Within DFT (PBEsol), trigonal AlGaIn6N8 in P3m1, trigonal ([0001] axis strained uniaxially by -3%) is found to have a reciprocal of the direction-averaged inverse hole effective mass of 0.174 m₀, a strain-induced change in total energy of 8.431 meV per atom and a longitudinal stress in uniaxial tension (+) or compression (−) of -6.040 GPa.

Within GFN1-xTB (tight binding), a freestanding sheet of Mo3WS8 (uniaxial Δa/a_0 = +3%, with a the shortest lattice vector) is found to have a reciprocal of the direction-averaged inverse hole effective mass of 1.075 m₀, a strain-induced change in total energy of 6.934 meV per atom and a σ_2D (uniaxial, tensile positive) of 2.329 N/m.

orthorhombic stannous selenide in Pnma, orthorhombic (under biaxial strain of +2.4% in the (100) plane, other dimensions fixed) was studied in DFT (PBEsol), where its reciprocal of the direction-averaged inverse hole effective mass equals 0.310 m₀. Experiment gives unstrained SnSe (orthorhombic, Pnma) a hole mass of 0.15 m_e (density-of-states).

Within WC, tetragonal magnesium ditantalate in P42/mnm, tetragonal (P = 16 GPa) is found to have a reciprocal of the direction-averaged inverse hole effective mass of 1.792 m₀.

trigonal ZrHfS4 in P-3m1, trigonal (-2.4% strain along the [1-100] axis, no transverse cell relaxation) was studied in GLLB-SC, where its reciprocal of the direction-averaged inverse hole effective mass equals 0.666 m₀.

Within PBE+D3(BJ), orthorhombic AlB7N8 in Imm2, orthorhombic (P = 2 GPa) (remark: doubtful) is found to have a reciprocal of the direction-averaged inverse hole effective mass of 1.286 m₀.

Within GLLB-SC, rhombohedral SnZn2GeO6 in R3, rhombohedral is found to have a reciprocal of the direction-averaged inverse hole effective mass of 2.675 m₀.

monoclinic AlGaInAs3 in Cm, monoclinic (+1% strain along the [001] axis, no transverse cell relaxation) was studied in DFT (PBEsol), where its reciprocal of the direction-averaged inverse hole effective mass equals 0.081 m₀, its strain-induced change in total energy equals 0.686 meV per atom and its longitudinal stress in uniaxial tension (+) or compression (−) equals 0.966 GPa.

Within PBE+D3(BJ), MgZnO2 in P-4m2 (-2.4% biaxial strain in the (110) plane, other dimensions held) is found to have a reciprocal of the direction-averaged inverse hole effective mass of 0.848 m₀, a strain-induced change in total energy of 12.76 meV per atom and an average in-plane stress (tensile positive) of -7.141 GPa.

tetragonal HgZnS2 in P-4m2, tetragonal (at the lattice parameters of CdHgS2) was studied in r²SCAN+D4, where its reciprocal of the direction-averaged inverse hole effective mass equals 0.205 m₀.

monoclinic cadmium diphosphate in C2/m, monoclinic (P = 3 GPa) was studied in DFT (PBE), where its reciprocal of the direction-averaged inverse hole effective mass equals 1.525 m₀.

chalcopyrite LiGaTe2 in I-42d was studied in DFT (PBE), where its reciprocal of the direction-averaged inverse hole effective mass equals 0.342 m₀.

Cs2AgSbBr6 double perovskite in Fm-3m was studied in DFT (PBE), where its reciprocal of the direction-averaged inverse hole effective mass equals 0.382 m₀.

Within DFT (PBEsol), tetragonal Sn3PbBa2O9 in P4/mmm, tetragonal (remark: doubtful) is found to have a reciprocal of the direction-averaged inverse hole effective mass of 1.438 m₀.

Within GLLB-SC, cubic LiNaSe in F-43m, cubic (under biaxial strain of -2.25% in the (001) plane, other dimensions fixed) is found to have a reciprocal of the direction-averaged inverse hole effective mass of 0.880 m₀.

Within DFT (PBEsol), monoclinic BaPTe3 in P21/c, monoclinic (remark: doubtful) is found to have a reciprocal of the direction-averaged inverse hole effective mass of 0.701 m₀.

Within DFT-LDA, a freestanding sheet of HfSSe is found to have a reciprocal of the direction-averaged inverse hole effective mass of 0.185 m₀ and an average in-plane Young's modulus of the sheet of 76.88 N/m.

pyrochlore silver tantalate in Fd-3m, cubic (biaxial ε_∥ = -2.4%, (110) plane) was studied in DFT (PBE) (remark: doubtful), where its reciprocal of the direction-averaged inverse hole effective mass equals 1.137 m₀.

monoclinic AlIn2Sc3N6 in C2/m, monoclinic (biaxial ε_∥ = -1.5%, (001) plane) was studied in DFT (PBE) (remark: doubtful), where its reciprocal of the direction-averaged inverse hole effective mass equals 0.471 m₀.

WTeMoO9 in P3m1 was studied in DFT (PBE) (remark: doubtful), where its reciprocal of the direction-averaged inverse hole effective mass equals 1.569 m₀.

Within DFT (PBE), Pb2ZrSnO6 in Amm2 is found to have a reciprocal of the direction-averaged inverse hole effective mass of 0.613 m₀.

Within DFT (PBE), Ga4ScAlN6 in Cm (-1.2% uniaxial strain along [001]) (remark: doubtful) is found to have a reciprocal of the direction-averaged inverse hole effective mass of 0.752 m₀.

Within DFT (PBE), cubic potassium metatantalate (biaxial ε_∥ = +0.8%, (111) plane) (remark: doubtful) is found to have a reciprocal of the direction-averaged inverse hole effective mass of 1.461 m₀.

Within DFT (PBEsol), monoclinic TiZr2HfO8 in P2, monoclinic (P = 1.5 GPa) (remark: doubtful) is found to have a reciprocal of the direction-averaged inverse hole effective mass of 2.833 m₀.

tetragonal HfSnO4 in I41/a, tetragonal was studied in revTPSS, where its reciprocal of the direction-averaged inverse hole effective mass equals 1.932 m₀.

rhombohedral TlSbO3 in R-3, rhombohedral was studied in r2SCAN meta-GGA, where its reciprocal of the direction-averaged inverse hole effective mass equals 0.822 m₀.

Within r2SCAN meta-GGA, trigonal Al2LuYO6 in P-3m1, trigonal is found to have a reciprocal of the direction-averaged inverse hole effective mass of 1.176 m₀.

Within DFT (PBEsol), rhombohedral Ge2SiN4 in R3m, rhombohedral (under biaxial strain of +4.5% in the (11-20) plane, other dimensions fixed) (remark: doubtful) is found to have a reciprocal of the direction-averaged inverse hole effective mass of 0.726 m₀.

Within r2SCAN meta-GGA, rhombohedral GaAuC2O6 in R-3, rhombohedral (remark: doubtful) is found to have a reciprocal of the direction-averaged inverse hole effective mass of 2.666 m₀.

monoclinic NbLi6AsO8 in P2, monoclinic ([010] axis strained uniaxially by +1%) was studied in DFT (PBEsol) (remark: doubtful), where its reciprocal of the direction-averaged inverse hole effective mass equals 1.880 m₀.

Within r2SCAN meta-GGA, monoclinic Al6PAs5 in Pm, monoclinic is found to have a reciprocal of the direction-averaged inverse hole effective mass of 0.282 m₀.

CaCrO4 in I41/amd (+1.5% biaxial strain in the (001) plane) was studied in revPBE (remark: doubtful), where its reciprocal of the direction-averaged inverse hole effective mass equals 5.715 m₀.